Within r²SCAN with HSE06 band edges, Pb on Ge's site in zinc-blende GeSi (space group F-43m) (in the growth that favours it most, with chemical potentials relative to the elements of 0 eV for Pb and 0 eV for Ge) (remark: not checked against measurements) is found to have an E<sub>f</sub>(q = 0, E<sub>F</sub> = E<sub>VBM</sub>) of 1.28 eV and a defect formation energy at mid-gap of 1.28 eV.

Within PW6B95-D3(BJ)//ωB97X-D3(BJ), an intermediate in the gas-phase exchange of ligands between ZrCl<sub>4</sub> and Al(C<sub>2</sub>H<sub>5</sub>)<sub>3</sub> to give Zr(C<sub>2</sub>H<sub>5</sub>)Cl<sub>3</sub> and Al(C<sub>2</sub>H<sub>5</sub>)<sub>2</sub>Cl (2S+1 = 1, both reactant-side and product-side bonds present) (remark: not checked against measurements) is found to have a H(298 K) − ΣH(free reactants, 298 K) of -98.2 kJ/mol.

The etch step CHF3(g) → CHF (on 1 N) + 2 F (each on 1 Si), with the surface's Si-N parted (CHF3 breaking its C-F bond) on unpassivated β-Si<sub>3</sub>N<sub>4</sub> (0001) surface (simulation cell of 1.50 nm²) was studied in transition-state theory on rev-vdW-DF2//r²SCAN+rVV10 (remark: not checked against measurements; the surface is metastable, as it has a lower form), where its base-10 logarithm of the rate constant k (s⁻¹) for crossing the activation barrier from the initial state of the reaction path at 25 °C equals 11.0, its base-10 logarithm of the rate constant k (s⁻¹) for crossing the activation barrier from the initial state of the reaction path at 250 °C equals 11.8 and its base-10 logarithm of the rate constant k (s⁻¹) for crossing the activation barrier from the initial state of the reaction path at 600 °C equals 12.2.

The reaction HCl(g) → Cl(surface) + 1/2 H2(g) on Cl adsorbed on clean Ir(111), coverage 3.9 nm⁻² (surface area of 0.76 nm² per cell) was studied in RPBE//r²SCAN+rVV10 (remark: r2SCAN+rVV10 missed its lab check), where its ΔE<sub>r</sub> averaged over coverage from 0 to this value equals -0.27 eV.

the gas-phase reaction SbI3 + H2O → SbI2(OH) + HI was studied in PBE0-D3(BJ) (remark: not checked against measurements), where its enthalpy change of the reaction at 298 K equals 74.7 kJ/mol and its reaction entropy at 298 K and 1 bar equals 12 J/(mol K).

Within HISS, H_i defect in amorphous In-Ga oxide, cation ratio In:Ga = 3:1 (sample #2, 180 atoms) (remark: a learned potential made the glass; the activation energy is too high, to judge by measurements) is found to have a migration energy for long-range transport measured from the global-minimum site, charge state +1 of 1.26 eV.

Within HSE06 hybrid DFT, monoclinic ZrO<sub>2</sub>, space group P21/c, with Mg on 3.12% and W on 3.12% of cation sites (σ = 0, single SQS configuration, Zr<sub>30</sub>MgWO<sub>64</sub>) is found to have a ⟨ε^S⟩, static relative permittivity of 19.8, a lowest principal clamped static permittivity ε^S of 16.4, an intermediate principal low-frequency dielectric constant at constant strain, ionic plus electronic of 20.5 and a maximum principal value of the clamped static dielectric tensor (constant strain) of 22.4.

Within PBE0-D3(BJ)//ωB97X-D3(BJ), an intermediate in the gas-phase exchange of ligands between RhCl(CO)<sub>2</sub> and SiH<sub>2</sub>Cl<sub>2</sub> to give RhH(CO)<sub>2</sub> and SiHCl<sub>3</sub> (singlet state, reacting bonds present: old Rh–Cl and new Rh–H only) (remark: not checked against measurements) is found to have a H(298 K) − ΣH(free reactants, 298 K) of -90.0 kJ/mol.

A C atom (in C4H10Al; bonded to 3 H and C; 1.5 Å above the adsorbate-free surface's top heavy atom) of the adsorbed product of the step O-H* + AlEt3 → O-AlEt2* + C2H6 on α-cristobalite SiO2(101) with 4.9 single silanols per nm² (coverage 0.61 per nm²) was studied in r²SCAN on r²SCAN+rVV10 geometries (remark: the product may have lower forms), where its ground-state Bader charge of C equals 0.09 e, its QTAIM charge of C in the presence of the core hole, including the hole's charge equals -1.07 e and its screening electrons gained by the adsorbate with the core hole (Bader count, which overstates charge transfer) equals 0.06.

Within LC-ωPBE-D3(BJ)/SMD//B3LYP-D4, the aqueous cleavage of the Si-F bond of Si(OSiH3)3-F (a cluster model of fluorinated SiO2) by water (helped by F⁻) (3 further explicit waters, etchant at 1 mol/L, associative path) (remark: this method missed its lab check) is found to have a Gibbs free energy of the reactant complex relative to the separated reactants at 25 °C of 23.8 kJ/mol, an activation free energy from the separated reactants to the first transition state (Si–O bond formation) at 25 °C of 54.8 kJ/mol, a Gibbs energy change from the separated reactants to the first intermediate (adduct) at 25 °C of 37.8 kJ/mol, a free energy of the second transition state (2 hydrogen transfers) with respect to the isolated reactants at 25 °C of 47.6 kJ/mol, a relative Gibbs energy of the adduct INT2 (25 °C, separated reactants as zero) of 38.9 kJ/mol and a ΔG(TS3, Si–F cleavage) vs. separated reactants at 25 °C of 57.4 kJ/mol.

Al(OiPr)3 adsorbed on bare Cu(111) (coverage 0.67 per nm², intact) was studied in rev-vdW-DF2, where its shortest Al(adsorbate)-Cu(surface) bond length equals 2.42 Å.

Within r2SCAN meta-GGA, an O atom (neighbours Ga at 2.11 Å (which has 5 O), In at 2.16 Å (6 O), In at 2.17 Å (6 O), In at 2.28 Å (4 O); 3.07 Å from the defect) at an O vacancy (charge +1; the missing O was bonded to 4 In; nearest metals In at 2.1 Å, In at 2.2 Å, In at 2.6 Å, In at 2.6 Å and In at 3.7 Å) in a-In–Ga–Zn–O with cation ratio In:Ga:Zn = 3:1:1 (remark: not checked against measurements; a learned potential made the glass; the structure isn't a minimum in HSE06; it may ionize in a larger cell; this form is never the stable one in HSE06) is found to have an oxygen-17 isotropic hyperfine coupling (HFC) of -59.4 MHz, a principal value of A(¹⁷O) with the smallest magnitude of -51.2 MHz, an intermediate-magnitude principal component of the oxygen-17 hyperfine interaction of -51.5 MHz and a principal ¹⁷O HFCC (largest in magnitude) of -75.5 MHz.

Within transition-state theory on HSE06-D3(BJ)//r²SCAN+rVV10, the reaction aniline → NHPh* + H* (by N-H scission) on hydroxylated wurtzite ZnO(0001), with 5.6 bridging OH per nm² (1.08 nm² cell, gas at 10 Pa) (remark: r2SCAN+rVV10 missed its lab check on sticking probabilities; includes a rearrangement of the surface; the polar slab has an unscreened field) is found to have a lg(k/s⁻¹) for the reaction starting from the adsorbed state, 250 °C of 10.6.

Within PBEsol + defect scattering theory, substitutional Pt on the Ti site (Pt<sub>Ti</sub>) in TiSi (space group Pnma) (remark: not checked against measurements; only the initial slope, as a whole at.% may add far less) is found to have a direction-averaged residual resistivity per atomic percent in the dilute limit of 183 μΩ cm per at.%.

An In atom (with a share of the trapped electrons; neighbours O at 2.17, 2.24, 2.24 and 2.30 Å; nearest metal Zn at 2.71 Å; 3.9 Å from the defect) at interstitial H (charge -1; as a hydroxyl; nearest metals In at 2.6 Å, Zn at 2.7 Å, In at 2.7 Å, In at 2.7 Å and In at 2.8 Å) in a-In–Ga–Zn–O with cation ratio In:Ga:Zn = 2:1:2 was studied in HSE06 ΔSCF on r²SCAN geometries (remark: not checked against measurements; a learned potential made the glass; it may ionize in a larger cell; metals trap two of the electrons, and in HSE06 such forms are almost never as stable as charge +1; includes a lasting rearrangement of the glass; without the cell's charged background, about 0.2 eV higher per unit of positive charge), where its In 3d chemical shift in binding energy, referenced to the average of all In sites in the defect-free film equals -0.94 eV.

wurtzite AlN with Ca on 25% of the cation sites and Ti on 25% of the cation sites (stress-free, one quasi-random Al24Ca12Ti12N48 cell) was studied in HSE06 hybrid DFT, where its static dielectric constant in the c-plane, strain-clamped equals 10.73 and its static dielectric constant along c at fixed strain equals 13.25.

Within HSE06 on r²SCAN geometries, an O atom (bonded to 2 In and 2 Zn; 2.88 Å from the defect) at an O vacancy holding two H (charge 0; as two H on metals; the missing O was bonded to 1 In and 3 Zn; nearest metals Zn at 1.9 Å, In at 2.0 Å, Zn at 2.1 Å, Zn at 2.9 Å and Zn at 3.1 Å) in amorphous InGaZnO4 of low density (4.75 g/cm³) (remark: such values missed their lab check; a learned potential made the glass) is found to have a ¹⁷O quadrupolar coupling constant C_Q of -3.15 MHz.

the reaction AlH2(Me-amd)* → AlH(Me-amd)* + H* on Al/Ir-terminated IrAl(110) (Me-amd: N,N'-dimethylacetamidinate) was studied in harmonic transition-state theory on r²SCAN+rVV10//rev-vdW-DF2 (remark: the same calculation in rev-vdW-DF2 missed its lab check on barriers; a bond is so stretched that an adsorbate may be little more than its pieces), where its log10 k<sub>f</sub>(200 °C) in s⁻¹ equals 11.9, its log10 k<sub>f</sub>(300 °C) in s⁻¹ equals 12.1, its log10 k<sub>f</sub>(400 °C) in s⁻¹ equals 12.3 and its base-10 logarithm of the per-site reverse rate constant in s⁻¹ at 300 °C and unit coverages equals 10.4.

O at a vacancy trap on the Ta sublattice of TaN (space group P-62m) (minimum-energy V_Ta site, O neighbors: 3 Ta + 6 N, incl. E<sub>f</sub>(V_Ta), μ_O from O<sub>2</sub>(g), μ_Ta from elemental Ta) was studied in r²SCAN+rVV10 on rescaled r²SCAN geometries (remark: not checked against measurements), where its solution energy without ZPE correction equals 0.65 eV and its ΔE<sub>sol</sub> (with r2SCAN ZPE correction) equals 0.71 eV.

SiHF<sub>3</sub>_ads → SiF<sub>3</sub>_ads + H_ads on silicon-terminated Mo<sub>3</sub>Si(110) was studied in harmonic transition-state theory on RPBE//rev-vdW-DF2, where its log10 k<sub>f</sub>(200 °C) in s⁻¹ equals 13.0, its log10 k<sub>f</sub>(300 °C) in s⁻¹ equals 13.1, its log10 k<sub>f</sub>(400 °C) in s⁻¹ equals 13.1, its base-10 logarithm of the per-site reverse rate constant in s⁻¹ at 300 °C and unit coverages equals 12.0 and its base-10 logarithm of the reactive sticking coefficient at 300 °C equals -2.7.

an isolated pair of neutral Co and As atoms (lowest electronic state found, relative to the separate atoms) was studied in scalar-relativistic ωB97M-V (remark: not checked against measurements), where its interaction energy ΔE<sub>int</sub> at 0.6 Å equals 781.7 eV, its interaction energy ΔE<sub>int</sub> at 0.7 Å equals 460.2 eV, its interaction energy ΔE<sub>int</sub> at 0.8 Å equals 274.1 eV, its interaction energy ΔE<sub>int</sub> at 0.9 Å equals 165.1 eV, its interaction energy ΔE<sub>int</sub> at 1 Å equals 98.80 eV and its interaction energy ΔE<sub>int</sub> at 1.1 Å equals 59.94 eV.

The band of the antisymmetric Al-N stretch of NH bonded to three Al (mixed with the skeletal bend at NH bonded to three Al; skeletal bend at Al bonded to three N and O; 9 modes per cell) on AlN(10-10) with 1 ML OH atop surface Al and 1 ML H atop surface N (one per site) (in-plane cell area of 0.9 nm²) was studied in r²SCAN+rVV10, where its min. harmonic freq. in the band equals 649 cm⁻¹ and its highest harmonic frequency in the band equals 687 cm⁻¹.

an isolated pair of neutral N and La atoms (lowest electronic state found, relative to the separate atoms) was studied in scalar-relativistic Hartree-Fock (remark: not checked against measurements), where its interaction energy ΔE<sub>int</sub> at 0.5 Å equals 786.0 eV, its interaction energy ΔE<sub>int</sub> at 0.6 Å equals 450.1 eV, its interaction energy ΔE<sub>int</sub> at 0.7 Å equals 275.5 eV, its interaction energy ΔE<sub>int</sub> at 0.8 Å equals 173.7 eV, its interaction energy ΔE<sub>int</sub> at 0.9 Å equals 107.6 eV and its interaction energy ΔE<sub>int</sub> at 1 Å equals 64.33 eV.

gaseous SiF3(OMe) (name: trifluoro(methoxy)silane) was studied in ωB97M-V//ωB97X-D3(BJ) (remark: not checked against measurements; the ion is at best metastable), where its adiabatic electron affinity equals -0.76 eV and its anion vertical electron detachment energy (VEDE) equals 1.64 eV.